When SiCl₄ on Si-terminated TaSi₂(101̄2) with 6.5 preadsorbed CH₃O per nm² (A = 1.53 nm²) is calculated with RPBE//rev-vdW-DF2 (remark: the same calculation in rev-vdW-DF2 missed its lab check on clean surfaces), the ΔE_ads (negative for stable adsorption) is 0.18 eV and the change in E_ads with respect to the pristine surface (positive = less strongly bound) is -0.05 eV.
We ran harmonic transition-state theory on optB88-vdW//rev-vdW-DF2 on the reaction AlH3(N(CH3)3)* → AlH2(N(CH3)3)* + H* on Al-terminated Al3Ti(110) precovered with 3.6 N(CH3)2 per nm² (A = 1.4 nm²) (remark: the same calculation in rev-vdW-DF2 missed its lab check on clean surfaces' barriers; the layer rearranges into a higher form than its reference, and a lower one may exist; any barrier to entering the layer is left out; may be too fast, as any rise to the separated fragments isn't counted) and found that its log10 of the reactive sticking coefficient at 300 °C, neglecting site blocking by the layer is -3.2.
When brittle cleavage along a (001) sheet of Ni solutes occupying Mo lattice sites in tetragonal MoSi₂ [I4/mmm, No. 139] (C11b-type structure, Ni coverage 2.44 nm⁻² (1 per 4 in-plane primitive cells), neutral supercell, cut across a 1.33 Å interplanar gap, both faces Si-terminated, Ni on the post-cleavage relaxed surface) is calculated with r2SCAN, the QTAIM atomic charge q(Ni) is -0.53 e, the d_min(Ni-Si) is 2.246 Å and the vertical position of Ni with respect to the outermost host atom (positive outward) is -1.58 Å.
When Fe(Ga)-Nᵢ in GaN (charge +2, spin 2, about C1 symmetry, nucleus: Ga with 4 N at 1.94 to 1.97 Å, 3.26 Å from the atom with the most spin) is calculated with HSE06 (remark: may be spin-contaminated; the sign means little, as η is near 1), the nuclear quadrupole coupling constant (NQCC) of gallium-69 is 7.24 MHz and the quadrupolar asymmetry parameter ηQ is 0.91.
We ran HISS on a Fe(La) center in hexagonal La₂O₃ [P3̄m1, No. 164] (net magnetization 5 μB (q = 0), 4 μB (q = -1)) (remark: this method missed its lab check) and found that its E(0/1-) - E_VBM is 3.40 eV and its E_CBM - E(0/1-) is 2.49 eV.
When a single Cr adatom at an A step (with a square microfacet) of Rh(111) is calculated with transition-state theory on RPBE with PBEsol's prefactor (remark: the same calculation in r2SCAN+rVV10 missed its lab check on barriers; only a scale, as the barrier is under 3 kT), the rate constant k(250 °C) per path for terrace hops is 2.3e+11 s⁻¹ and the rate constant k(400 °C) per path for terrace hops is 4.1e+11 s⁻¹.
When the etch step *GaF + HF(g) → *GaF-F + H (on 1 O), where F is shared with In (HF splitting its H-F bond; once the site has reacted with 1 HF) on clean amorphous InGaZnO₄ surface (at a site with one Ga that starts bonded to O at 1.87, O at 1.89, O at 1.90, O at 1.94 and F at 2.20 Å, 1.16 nm² cell) is calculated with r2SCAN+rVV10 (remark: one patch of a glass that a learned potential made; the reference surface relaxed to a lower form; the saddle covers only a later part of the step; charges from the smooth valence density), the Σq_Bader (gas-derived atoms, TS) is -0.09 e.
We ran optB86b-vdW on r2SCAN geometries on Auᵢ migration in orthorhombic ZrSi₂ [Cmcm, No. 63] (unit cell chosen so that c < a < b) (remark: not checked against measurements) and found that its energy barrier for migration parallel to [100] is 1.54 eV, its barrier to migration parallel to the (010) plane is 1.73 eV, its upper bound on the migration barrier for three-dimensional diffusion is 3.79 eV and its highest saddle-point energy along the Au diffusion path relative to bulk Au is 3.58 eV.